With HSE06 (partly with r²SCAN force constants) + T-matrix and Boltzmann transport, we obtain for Mn on C's site in 3C-SiC (F-43m) (charge +1, 2 unpaired electrons, Mn relaxed off the site, like an interstitial beside a vacancy, no free-carrier scattering) (remark: the same calculation in r2SCAN missed its lab check on dopants that give free carriers; the defect's scattering is probably a little low; leaves out scattering by the defect's spin or reorientation; may not be converged in the phonon mesh; rough, as it's largely extrapolated to long waves; from a small supercell, whose images affect the defect strongly) a lattice thermal conductivity at 300 K (1e21 defects/cm³) of 74.4 W/(m K).